Simulation summary

Sc4TiIr5 [P4/mmm, No. 123], (110) slab, film 8.7 angstroms in thickness | HSEsol (remark: doubtful: it includes the strain energy of another functional's geometry) | surface energy: 2.35 J/m2
PdNi2 [P-3m1, No. 164], (10-10) slab, film 4.5 angstroms in thickness | PET-OMat-S (machine-learned potential) | surface energy: 1.78 J/m2
Hf3TaSiGe [Aem2, No. 39] | MS2 | density of states within about 0.4 eV of the Fermi level: 0.413 states/eV per atom
Pd4PtTe [C2/m, No. 12] | PBEsol | calculated band gap: 0.00 eV
TaPd6Cu5, (010) slab, t_film ≈ 12 Å, surface ∥ parent {110}_tet, Au replacing the outermost Cu | LDA | work function: 5.28 eV
ZrCuAl2 [P4/mmm, No. 123], neutral C at an interstitial site (C_{i}), periodic cell with 32 atoms | LDA | density of states within about 0.4 eV of the Fermi level: 0.361 states/eV per atom
MgPd2Ga [Fm-3m, No. 225], neutral antisite Pd on the Mg sublattice (Pd_{Mg}), pure-element reservoirs, 32-atom supercell | LDA (remark: doubtful: it includes the strain energy of another functional's geometry) | formation energy: 0.95 eV
CoNi2Cu [P4/mmm, No. 123] | PBEsol+SOC | density of states within about 0.2 eV of the Fermi level: 0.831 states/eV per atom | largest spin moment on one atom: 1.660 μB | largest orbital moment on one atom, in size: 0.065 μB
Hg2SiTe4 [I-42m, No. 121], (101) slab, film 11.1 angstroms in thickness | TM (remark: doubtful: it includes the strain energy of another functional's geometry) | surface energy: 0.19 J/m2
Sc3ZrPd2 [P4/mmm, No. 123], (110) slab, film 9.3 angstroms in thickness | PBEsol | surface energy: 1.34 J/m2
Ti2Cr2C3 [C2/m, No. 12], (001) slab, film 14.4 angstroms in thickness | LDA (remark: doubtful: the result may owe much to the strain of another method's geometry) | work function: 3.79 eV
BiIn3Se6 [P21/m, No. 11], (010) slab, film 6.2 angstroms in thickness | PBEsol | ionization potential: 5.26 eV
ordered GaAs0.8Sb0.2 [I-4m2, No. 119], (100) slab, film 6.1 angstroms in thickness | r2SCAN | ionization potential: 4.92 eV
MgPdAuZn, (110) slab, thickness ≈ 13 Å | HSE06 | work function: 4.29 eV
VGe [P213, No. 198], (001) slab, film 4.8 angstroms in thickness | r2SCAN | work function: 4.15 eV
Sc3Zr [C2/m, No. 12], neutral N at an interstitial site (N_{i}), periodic cell with 32 atoms | OFR2 | density of states within about 0.4 eV of the Fermi level: 1.496 states/eV per atom
Li2PdTeO6 [R3], Sb substituting for Te, 1 in 4 | r2SCAN+rVV10 | net spin moment of the cell: 1 μB | largest spin moment on one atom: 0.112 μB
Sc3Rh [Pnma], (010) surface, 4.2 Å film | r2SCAN | surface energy: 1.31 J/m2
TiV2Si6 [C222, No. 21], (001) slab, film 19.1 angstroms in thickness | LDA | calculated band gap: 0.00 eV
BiAs3Se6 [P21/m], (010) surface, 3.8 Å film | r2SCAN | ionization potential: 5.56 eV
rock-salt PbTe [Fm-3m, No. 225], Nb on the Pb site (Nb_{Pb}), 1 in every 16 substituted | HSE06 (remark: doubtful) | calculated widest gap near the Fermi level: 0.638 eV | calculated gap between filled and empty levels: 0.638 eV [measured: undoped PbTe (Fm-3m): band gap 0.31 eV (direct)]
LuAuSi [P-6m2], (11-20) surface, 6.4 Å film | r2SCAN+SOC (remark: doubtful) | density of states within about 0.2 eV of the Fermi level: 0.350 states/eV per atom
ZrIrGa5 [P4/mmm, No. 123], Ge on the Ga site (Ge_{Ga}) (12-fold site), 1 in every 20 substituted | BEEF-vdW | substitution energy: 0.58 eV
Y5InSe4 [I4/m, No. 87], neutral native Y interstitial (Y_{i}), periodic cell with 30 atoms | PBEsol | density of states within about 0.4 eV of the Fermi level: 0.432 states/eV per atom
SrCaZn2As3 [P-1], neutral Ca-on-Sr antisite, 28-atom cell | r2SCAN | calculated widest gap near the Fermi level: 0.498 eV | calculated gap between filled and empty levels: 0.498 eV
LaIr2In2 [I4/mmm, No. 139], (100) slab, film 4.3 angstroms in thickness | PBEsol | surface energy: 1.11 J/m2
WMo4S8Se2 [Cm, No. 8], Re on the Mo site (Re_{Mo}) (site 3 of 4), 1 in every 12 substituted | r2SCAN+D3(BJ) (remark: doubtful) | net spin moment of the cell: 0.433 μB | largest spin moment on one atom: 0.169 μB
VCo3 [Pm-3m], Nb substituting for V, 1 in 8 | mBEEF | substitution energy: 0.19 eV
TiCo3Al2 [Cmmm], (010) surface, 12.2 Å film | BEEF-vdW (remark: doubtful) | work function: 4.89 eV
VPt3 [Pm-3m] | PBEsol | density of states within about 0.4 eV of the Fermi level: 1.025 states/eV per atom | spin polarisation near the Fermi level: 65.62 % | largest spin moment on one atom: 1.390 μB [measured: VPt3 (phase not stated): ordered moment 1 μB (for V, 1.7 K, atomically ordered)]
Pb2Sb2O4ICl [Amm2] | PBEsol | mean electronic relative permittivity: 6.550 | long-wavelength refractive index (mean over directions): 2.559
TaRh [Pmma], (100) surface, 13.6 Å film | HSE06 | work function: 4.48 eV